1. rutile (TiO2), Tc incorporated on the Ti sublattice, charge +1, spin 1, about C2 symmetry, nucleus: Ti with 6 O at 1.88 to 2.03 Å, 3.01 Å from the atom with the most spin, mean of 2 alike: HSE (remark: hardly checked against measurements for such a metal) ⁴⁷Ti isotropic hyperfine coupling constant -4.83 MHz, dipolar hyperfine constant T for ⁴⁷Ti (A∥ = a_iso + 2T) -0.40 MHz